Simulation summary

formula, space group, system, method, remark, result
MgNiSi3, #12, "Cu-on-Ni substitution, 1 in every 10 substituted", GGA-PBEsol, -, substitution energy E_sub 1.33 eV
Hf3GaN2, #194, -, GGA-PBEsol, -, incompressibility 198 GPa
MgZnGaAl2, #107, "Li-on-Mg substitution, 1 in every 5 substituted", LDA, doubtful: it includes the strain energy of another functional's geometry, substitution energy E_sub -0.19 eV
Ti2ZnAl3, #194, "(10-10) face, 4.4 Å slab", r²SCAN, -, work function Φ 4.16 eV
Ru4Ir, R-3m, "(10-11) surface, 9.2 Å film", BEEF-vdW, -, computed bandgap energy 0.00 eV
Ta3NbC2N2, P3m1, "neutral N vacancy (next to 4 Ta), 32-atom cell, from the pure elements", MS-B86bl, -, E_f 1.65 eV
tetragonal MnRh2Sb, -, -, HSE, doubtful: it includes the strain energy of another functional's geometry, heat of formation -0.71 eV atom⁻¹
SrYF5, #12, -, PET-MAD-S 1.6 (machine-learned potential), -, atomic volume 19.7 Å³ per atom
ZrSnGe2Si4O16, #8, -, r²SCAN, -, hole effective mass (harmonic mean over directions) 1.525 mₑ; ΔE_mix vs. Pm SnGeSi2O8 and Pm ZrGeSi2O8 3.685 meV/atom
B2 CoSi, -, "Zn-on-Si substitution, 1 in every 16 substituted", PBEsol+DMFT, -, max. long-lived d moment (PM state) 0.273 μ_B; largest instantaneous d-shell magnetic moment 1.321 μ_B
Pd2Au2AgCu2, #12, -, optB88-vdW, -, DOS within ~0.2 eV of E_F 0.293 states/eV per atom
CoPt2O6, P-31m, "(11-20) surface, 10.2 Å film", HSE, -, ionization energy 6.87 eV
Zr6MoRh, #139, -, r²SCAN, -, DOS within ~0.2 eV of E_F 1.011 states/eV per atom
SrPtGa, #187, "Hg-on-Ga substitution, 1 in every 8 substituted", r²SCAN, -, cell parameter a 4.386 Å; unit cell dimension c 4.384 Å; ⟨d⟩ from the doped site to its 3 NNs 2.743 Å; volumetric strain based on volume per atom 0.286 %
BaFeO3, #221, "Co-on-Fe substitution, 25% Co-doped", BEEF-vdW, -, DOS within ~0.4 eV of E_F 0.331 states/eV per atom; spin polarization near the Fermi level -35.24 %; total spin magnetic moment of the cell 12.43 μ_B; largest single-site spin moment (m_max) 2.728 μ_B
Ca2PdAu, #225, "(110) face, 10.0 Å slab", r²SCAN, -, E_surf 0.71 J m-2